HSE06 on r2SCAN geometries predicts that an O atom (bonded to 3 Ga at 1.84 to 1.96 Å) (the lower in coupling of 2 such) in amorphous Ga-Zn mixed oxide with a molar Ga-to-Zn ratio of 5:1 (no defects, quench #2) (remark: such values missed their lab check; a learned potential made the glass) has a quadrupole coupling C_Q of ¹⁷O of 4.79 MHz.

rev-vdW-DF2 predicts that cyclo-C(CCH)CHCH(O)CHCHCH adsorbed on Mo(111) (remark: this method missed its lab check) has a formation energy (against CH4(g), H2O(g) and H2(g)) of 6.48 eV.